First-principles data

compound; case; method; remark; result
aqueous cleavage of the Si-As bond of Si(OH)3-AsH2 (a cluster model of arsenic-doped silicon) by F⁻; 3 further explicit waters, etchant at 1 mol/L, associative path; LC-ωPBE-D3(BJ)/SMD//B3LYP-D4; "this method missed its lab check; in ωB97M-V/SMD it lies below a neighboring minimum, so is no barrier from that side"; Gibbs free energy of TS2 (Si–As bond cleavage) relative to the separated reactants at 25 °C 40.5 kJ mol⁻¹
t-Hf₀.₅Zr₀.₅O₂:La (P42/nmc) with 6.25% La on the cation sublattice and 1.56% charge-compensating V_O on the O sublattice; clamped to the polar phase's (111) plane at +3% biaxial strain, in its own lowest orientation, one quasi-random Hf15Zr15La2O63 cell; DFT-PBEsol; "the same calculation in r2SCAN+rVV10 missed its lab check; the tetragonal cell is distorted, and is tetragonal only on average"; relative energy with respect to the ferroelectric Pca2_1 film 2.0 meV per formula unit
Ca-substituted wurtzite ZnO (16.7% cation-site substitution); stress-free, one quasi-random Zn40Ca8O48 cell; DFT-HSE06; this method missed its lab check; calculated band gap (counting any defect levels) 2.94 eV
gaseous SbO(OH)⁺; doublet, cation of: hydroxooxoantimony; ωB97X-D3(BJ); -; zero-point energy 0.413 eV
the aqueous cleavage of the Ti-N bond of Ti(OH)3-NH2 (a cluster model of the oxidised surface of a nitride of Ti) by HF with H3O⁺; 3 further explicit waters, etchant at 1 mol/L, its parts already together, a path on which the metal first binds the new group; LC-ωPBE-D3(BJ)/SMD//B3LYP-D4; "this method missed its lab check; the metal has fewer neighbors than in many solids, so may react far more easily than its film; the metal may hold too few waters; ωB97M-V's barriers on metals are below measured ones"; "ΔG‡ at 25 °C (maximum rise in G from the reactants or any prior minimum) 43.1 kJ mol⁻¹; log10 of the pseudo-first-order Eyring rate constant per bond in s⁻¹ at 25 °C and 1 mol/L preassociated etchant 5.2"
a-InGaZnO (In:Ga:Zn = 4:1:1); "O atom (bonded to 3 In; to 4 In without the defect; 2.83 Å from the defect) at interstitial H (charge -1; as a hydroxyl; nearest metals In at 2.6 Å, In at 2.6 Å, Zn at 2.7 Å, In at 2.8 Å and In at 2.8 Å)"; LAK on r2SCAN geometries; "such values missed their lab check; a learned potential made the glass; metals trap two of the electrons, and in HSE06 such forms are almost never as stable as charge +1; the sign means little, as η is near 1"; C_Q (e²qQ/h) of ¹⁷O 3.42 MHz
reaction Ru(dmbd)(CO)2* → Ru(dmbd)(CO)* + CO* on Ru(0001); dmbd: 2,3-dimethylbutadiene; rev-vdW-DF2; this method missed its lab check; activation energy (E_a) relative to the adsorbed reactant state 0.44 eV
product complex of the gas-phase oxygen transfer Ir(EtCp) + N2O → IrO(EtCp) + N2; triplet; ωB97X-D3(BJ); -; "length of the N–O bond that is cleaved in the reaction 3.59 Å; nitrogen-oxygen bond order from Mayer analysis for the bond that the reaction breaks 0.02; Ir-O internuclear distance for the bond formed in going from reactants to products 1.82 Å; Mayer bond order (MBO) of the Ir–O bond created during the reaction 1.43"
TiN(111), with a full layer of O in the places of the next N, and H on one O in three; C atom (bonded to 3 C) of intact adsorbed benzaldehyde, coverage 1.08 per nm²; PBEsol ΔSCF on r2SCAN+rVV10 geometries; "not checked against measurements; an idealized termination; a bond of the surface opens"; core-level C 1s binding-energy shift (relative to C bonded to 3 C in gaseous benzaldehyde, after adding the adsorbate-free surface's work function) -2.54 eV
aluminum (110) surface, bare before adsorption, with 2.2 × 10¹⁴ S atoms/cm² adsorbed; reaction H2S(g) → S(surface) + H2(g), 0.90 nm² cell; r2SCAN+rVV10; this method missed its lab check; mean reaction energy between zero coverage and this coverage -1.79 eV
gas-phase reaction PCl4 → PCl3 + Cl; -; a collision-limit estimate on r2SCAN-D4//PBE0-D3(BJ); not checked against measurements; "maximum possible log10 k∞ at 200 °C, k∞ in s⁻¹ 2.6; maximum possible log10 k∞ at 300 °C, k∞ in s⁻¹ 4.9; maximum possible log10 k∞ at 400 °C, k∞ in s⁻¹ 6.5"
gas-phase reaction As(iPr)3 → AsH(iPr)2 + propene; -; transition-state theory on r2SCAN-D4//PBE0-D3(BJ); not checked against measurements; "log10 k_uni (s⁻¹) in the high-pressure limit at 200 °C -12.1; log10 k_uni (s⁻¹) in the high-pressure limit at 300 °C -7.6; log10 k_uni (s⁻¹) in the high-pressure limit at 400 °C -4.4"